Computed values

Crystal, Symmetry, Case, Functional, Calculated widest gap near the Fermi level [eV], Calculated gap between filled and empty levels [eV]
Bi2Si3O9, P63/m, "Lu substituting for Bi, 1 in 4", DFT-r2SCAN, 4.255, 4.255